Formula; Symmetry; Theory; Remark; Lowest optical phonon at the zone centre (negative if imaginary) [cm⁻¹]
Cu6AlSn; P-6m2; SevenNet-l3i5 (machine-learned potential); -; 82.22
Cu4Al3; C2/m; PET-MAD-S 1.6 (machine-learned potential); doubtful: it relaxed to a cell whose proportions differ from the given one's by over 8%; 101.7
Co4Cu5; I4/mmm; SevenNet-0 (machine-learned potential); -; 124.3
Cu4InSn2Sb; Pmm2; PET-OMat-S (machine-learned potential); -; 47.84
NaBi2; Fd-3m; MACE-MPA-0 (machine-learned potential); -; -27.86
Ta6NiAl; Pm-3; PET-OMat-S (machine-learned potential); -; 74.64
Ca4Ti3O10; I4/mmm; SevenNet-0 (machine-learned potential); -; -105.6
Ti2Nb5; R-3m; MACE-MPA-0 (machine-learned potential); -; 86.94